one Rh atom replacing an Si atom in the topmost plane of the C54-TiSi₂(131) surface terminated by both Si and Ti (axis convention a < b < c) was studied in rev-vdW-DF2, where its Rh z-coordinate relative to the top atoms of the clean slab (positive towards vacuum) equals -0.01 Å, its deviation of the rhodium atom from the regular lattice position equals 0.23 Å, its nearest Rh–Ti separation equals 2.52 Å, its nearest Rh–Si separation equals 2.56 Å, its AIM atomic charge q_Rh equals -0.89 e and its maximum host-atom displacement Δr_max equals 0.19 Å.
Within r2SCAN ΔSCF, C on O's site next to Cl on O's site in monoclinic ZrO2 (P21/c) (charge +3, on the O site with 3 Zr at 2.05 to 2.16 Å, atom: Cl with 6 Zr at 2.45 to 3.30 Å and 8 O at 2.74 to 3.09 Å, part of the defect) (remark: such values missed their lab check, which had only other elements) is found to have a Cl 2p core-level binding energy shift relative to substitutional Cl on the O site in charge state +1 of 0.41 eV, an initial-state Cl 2p binding-energy shift with respect to the Cl_O defect with charge +1 of 0.48 eV and a Cl 2p XPS shift due to final-state effects (referenced to chlorine substituting for oxygen in the +1 charge state) of -0.07 eV.
Within ωB97X-D3(BJ), gaseous Hf(HCOO)I3 is found to have a molecular dipole moment of 2.91 D.
One impact of a neutral 50 eV Ar atom on bare MgO(100) (incident along the normal, on a line that passes 0.62 Å from O at the top and 1.48 Å from Mg at the top, slab at 0 K, at the moment of the greatest force on the projectile) was studied in r2SCAN molecular dynamics (remark: one trajectory, not a mean), where its force on the incident particle equals 31.2 eV/Å, its projectile–nearest O distance equals 1.45 Å, its height of the topmost host atom minus that of the projectile equals -0.93 Å and its kinetic energy E_kin of the bombarding particle equals 26.71 eV.